SiI* → I* + Si* on Si-terminated tetragonal MoSi2(112)
functional: optB88-vdW//rev-vdW-DF2
remark: not checked against measurements; the surface itself rearranges
reaction energy at infinite separation of the adsorbed species: -0.57 eV

gaseous MoCp(CO)⁺, triplet, cation of: carbonyl(cyclopentadienyl)molybdenum
functional: r2SCAN-D4//ωB97X-D3(BJ)
electronic spin-state splitting E_quintet − E_triplet: 0.38 eV

Si–H bond cleavage in the silicon cluster model SiH(SiH3)2-H by HF2⁻ in aqueous solution, associative attack at 1 molar etchant, with 6 more water molecules included explicitly
functional: r2SCAN-D4/SMD//B3LYP-D4
remark: this method missed its lab check; the change with temperature is unreliable
common logarithm of the transition-state theory (TST) rate per bond per second in 1 molar etchant at 80 °C: -1.0

Si(100)-(2×1), with one H on each dimer atom, etch step (*Si)2(*SiH)SiF + HF(g) → (*Si)2SiF2 + *SiH2 (HF breaking the Si-Si dimer bond; biaxially strained by -2%), 1.14 nm² cell
functional: ωB97M-V//r2SCAN+rVV10
remark: r2SCAN+rVV10 missed its lab check on barriers
forward activation barrier starting from the adsorbed reactant: 1.62 eV
E_TS − E_separated reactants: 1.25 eV
activation energy of the reverse reaction: 2.81 eV